{"formula": "TaGe2", "sg": "Pnma", "case": "[100] axis strained uniaxially by +1.5%", "xc": "HISS", "DOS near E_F (about ±0.4 eV) [states/eV per atom]": 0.338}
{"formula": "Mo3ReSe4Te4", "sg": "Pm", "case": "under uniaxial strain of +1% in the [010] direction, other dimensions fixed", "xc": "r2SCAN+rVV10", "DOS near E_F (about ±0.4 eV) [states/eV per atom]": 0.295, "strain energy per atom [meV/atom]": 0.982, "applied uniaxial stress (σ > 0 for tension) [GPa]": 1.270}
{"formula": "CaFeOS", "sg": "Cmc21", "xc": "PBEsol", "DOS near E_F (about ±0.4 eV) [states/eV per atom]": 0.610, "largest atomic spin magnetic moment [μ_B]": 2.797}
{"formula": "Co3CuSe4S4", "sg": "C2/m", "case": "sheared by +1.5% between the [010] and [100] axes", "xc": "LDA", "DOS near E_F (about ±0.4 eV) [states/eV per atom]": 0.651}
{"formula": "Nb2VMn3", "sg": "P6_3/mmc", "case": "parallel spins", "xc": "HSE06", "DOS near E_F (about ±0.4 eV) [states/eV per atom]": 0.620, "DOS spin polarization near E_F [%]": 24.71}
{"formula": "NbMo2CrN4", "sg": "P3m1", "case": "P3m1 ordering, 14% unlike pairs", "xc": "PBEsol", "DOS near E_F (about ±0.4 eV) [states/eV per atom]": 0.545, "energy per atom referenced to the P3m1-ordered phase with 9% unlike pairs [meV/atom]": -3.363}
{"formula": "Ag9InSn2", "sg": "P-6m2", "xc": "PBEsol", "DOS near E_F (about ±0.4 eV) [states/eV per atom]": 0.303}
{"formula": "Co6Fe3Al2In", "sg": "Immm", "case": "-1.5% uniaxial strain along [100]", "xc": "PBEsol", "DOS near E_F (about ±0.4 eV) [states/eV per atom]": 0.507, "DOS spin polarization near E_F [%]": -13.11, "largest atomic spin magnetic moment [μ_B]": 2.780, "strain energy per atom [meV/atom]": 2.169, "applied uniaxial stress (σ > 0 for tension) [GPa]": -3.808}
{"formula": "AgIrPt4Al8", "sg": "P2/m", "xc": "PBEsol", "DOS near E_F (about ±0.4 eV) [states/eV per atom]": 0.262, "Hill-averaged shear modulus G_H [GPa]": 69.91, "modulus of elasticity (Hill average) [GPa]": 183.8, "Hill-averaged Poisson ratio": 0.314, "isotropic aggregate V_P [km/s]": 5.088, "transverse acoustic velocity v_T in polycrystalline form [km/s]": 2.648}
{"formula": "BaSbTe2F", "sg": "P21/c", "case": "on the lattice of BaSbSe2F", "xc": "r2SCAN+D3(BJ)", "DOS near E_F (about ±0.4 eV) [states/eV per atom]": 0.229}
{"formula": "Ru6Al4SiGe", "sg": "C2/m", "case": "+1% uniaxial strain along [100]", "xc": "LDA", "DOS near E_F (about ±0.4 eV) [states/eV per atom]": 0.576}
{"formula": "SrRh6Sn3P", "sg": "P-6m2", "xc": "WC", "DOS near E_F (about ±0.4 eV) [states/eV per atom]": 0.458}
{"formula": "ordered MnSe0.2Te0.8", "sg": "I-4m2", "case": "spin-paired calculation", "xc": "PBEsol", "DOS near E_F (about ±0.4 eV) [states/eV per atom]": 1.827, "energy relative to the FM-initialized state [meV per Mn atom]": 870.6}
{"formula": "TaNb6Co6", "sg": "R-3m", "case": "+1.5% biaxial strain parallel to (10-10)", "xc": "mBEEF", "DOS near E_F (about ±0.4 eV) [states/eV per atom]": 1.021}
{"formula": "Sc6P4SeS", "sg": "C2", "case": "using the Sc6As4SeS cell parameters", "xc": "r²SCAN", "DOS near E_F (about ±0.4 eV) [states/eV per atom]": 0.332}
{"formula": "Mg2Hf2SbAs", "sg": "Cmcm", "case": "+0.5% biaxial strain parallel to (001)", "xc": "r2SCAN+D3(BJ)-ATM", "DOS near E_F (about ±0.4 eV) [states/eV per atom]": 0.397, "strain energy per atom [meV/atom]": 0.717, "⟨σ_∥⟩ (tension positive) [GPa]": 1.048}
{"formula": "Ni9ZnSb2", "sg": "P4/mmm", "xc": "vdW-DF2", "DOS near E_F (about ±0.4 eV) [states/eV per atom]": 0.999, "DOS spin polarization near E_F [%]": -7.04, "largest atomic spin magnetic moment [μ_B]": 0.189}
{"formula": "MnIrPt6", "sg": "I4/mmm", "case": "+1.2% biaxial strain parallel to (001)", "xc": "PBEsol", "DOS near E_F (about ±0.4 eV) [states/eV per atom]": 1.062, "largest atomic spin magnetic moment [μ_B]": 3.950, "strain energy per atom [meV/atom]": 4.375, "⟨σ_∥⟩ (tension positive) [GPa]": 3.830}
{"formula": "HfTiZr2O2", "sg": "Cm", "xc": "r²SCAN", "DOS near E_F (about ±0.4 eV) [states/eV per atom]": 0.329, "energy per atom referenced to the Pm-ordered phase with 46% unlike pairs [meV/atom]": -4.112}
{"formula": "Ti2P", "sg": "Pnma", "case": "using the V2P cell parameters", "xc": "AM05", "DOS near E_F (about ±0.4 eV) [states/eV per atom]": 0.689}
{"formula": "CrWN2", "sg": "Cm", "case": "-1.5% biaxial strain parallel to (001)", "xc": "LDA", "DOS near E_F (about ±0.4 eV) [states/eV per atom]": 0.608, "largest atomic spin magnetic moment [μ_B]": 1.480}
{"formula": "Al2B5N4As3", "sg": "R3m", "xc": "SOGGA", "DOS near E_F (about ±0.4 eV) [states/eV per atom]": 0.125}
{"formula": "Ruddlesden–Popper Sr3V2O7", "xc": "PBEsol", "DOS near E_F (about ±0.4 eV) [states/eV per atom]": 0.301, "DOS spin polarization near E_F [%]": 1.96, "largest atomic spin magnetic moment [μ_B]": 0.044}
{"formula": "Rh5Pt", "sg": "P4/mmm", "xc": "HSE06", "DOS near E_F (about ±0.4 eV) [states/eV per atom]": 0.964}
{"formula": "Ni7Ge4", "sg": "Imm2", "xc": "r²SCAN", "DOS near E_F (about ±0.4 eV) [states/eV per atom]": 0.500}
{"formula": "Ir2CoPt", "sg": "P4mm", "case": "spiral order, spins rotating in 90° steps", "xc": "HSE06", "DOS near E_F (about ±0.4 eV) [states/eV per atom]": 0.603, "largest atomic spin magnetic moment [μ_B]": 2.300}
{"formula": "Au3NbTe4", "sg": "Imm2", "xc": "vdW-DF2", "DOS near E_F (about ±0.4 eV) [states/eV per atom]": 0.369}
{"formula": "Ag6BiSbO8", "sg": "R3", "xc": "PBEsol", "DOS near E_F (about ±0.4 eV) [states/eV per atom]": 0.428}
{"formula": "KVO2", "sg": "C2/m", "xc": "vdW-DF2", "DOS near E_F (about ±0.4 eV) [states/eV per atom]": 0.611, "largest atomic spin magnetic moment [μ_B]": 1.608}
{"formula": "CuNbMo14", "sg": "Cmmm", "xc": "r²SCAN", "DOS near E_F (about ±0.4 eV) [states/eV per atom]": 0.625}
{"formula": "VAu2", "sg": "Cmcm", "case": "under biaxial strain of +3.6% in the (010) plane, other dimensions fixed", "xc": "PBEsol", "DOS near E_F (about ±0.4 eV) [states/eV per atom]": 0.960, "largest atomic spin magnetic moment [μ_B]": 2.049, "strain energy per atom [meV/atom]": 46.77, "⟨σ_∥⟩ (tension positive) [GPa]": 11.53}
{"formula": "Pt7Ni4", "sg": "P-1", "case": "+2% biaxial strain in the (010) plane", "xc": "PBEsol", "DOS near E_F (about ±0.4 eV) [states/eV per atom]": 1.505, "DOS spin polarization near E_F [%]": -34.62, "largest atomic spin magnetic moment [μ_B]": 0.760, "strain energy per atom [meV/atom]": 11.48, "⟨σ_∥⟩ (tension positive) [GPa]": 6.791}